At the LAK on r2SCAN geometries level, an O atom (bonded to 2 In and 1 Ga; 2.67 Å from the defect) at an O vacancy holding one H (charge -1; as H on metal; the missing O was bonded to 1 In, 1 Ga and 2 Zn; nearest metals Ga at 1.9 Å, Zn at 2.0 Å, In at 2.2 Å, Zn at 2.7 Å and Ga at 3.5 Å) in amorphous InGaZnO4 of low density (5.53 g/cm³) (remark: such values missed their lab check; a learned potential made the glass; it may ionize in a larger cell; metals trap two of the electrons, and in HSE06 such forms are almost never as stable as charge +1) shows an oxygen-17 quadrupolar coupling C_Q of 4.07 MHz.
At the r2SCAN with semicore states level, an O atom (bonded to 1 In and 2 Ga at 1.83 to 2.14 Å) in amorphous In-Ga-O with In:Ga = 1:5 (defect-free, quenched sample 2) (remark: such values missed their lab check; a learned potential made the glass) shows an oxygen-17 quadrupolar coupling C_Q of 5.66 MHz.
According to DFT-r2SCAN, an O atom (bonded to 1 In and 3 Zn at 1.90 to 2.25 Å) in amorphous In-Ga-Zn-O (In:Ga:Zn = 5:1:6) (defect-free, quenched sample 2) (remark: such values missed their lab check; a learned potential made the glass) has an oxygen-17 quadrupolar coupling C_Q of -1.39 MHz and a η (EFG) of 0.76.
At the HSE06 on r2SCAN geometries level, an O atom (bonded to 4 In at 2.12 to 2.29 Å) in amorphous In-Ga-Zn-O (In:Ga:Zn = 3:1:1) (defect-free, quenched sample 3) (remark: such values missed their lab check; a learned potential made the glass) shows an oxygen-17 quadrupolar coupling C_Q of 3.02 MHz.
According to LAK on r2SCAN geometries, an O atom (bonded to 4 Zn; 3.03 Å from the defect) at an O vacancy holding one H (charge -1; as H on metal; the missing O was bonded to 1 In and 3 Zn; nearest metals Zn at 1.8 Å, Zn at 2.2 Å, In at 2.3 Å, Zn at 2.5 Å and Zn at 3.1 Å) in amorphous In-Zn-O with In:Zn = 1:5 (remark: such values missed their lab check; a learned potential made the glass; it may ionize in a larger cell; metals trap two of the electrons, and in HSE06 such forms are almost never as stable as charge +1) has an oxygen-17 quadrupolar coupling C_Q of 2.17 MHz.
At the DFT-r2SCAN level, an O atom (bonded to 3 In and 1 Zn at 1.98 to 2.28 Å) in amorphous In-Ga-Zn-O (In:Ga:Zn = 3:1:2) (defect-free, quenched sample 6) (remark: such values missed their lab check; a learned potential made the glass) shows an oxygen-17 quadrupolar coupling C_Q of 2.34 MHz and a η (EFG) of 0.27.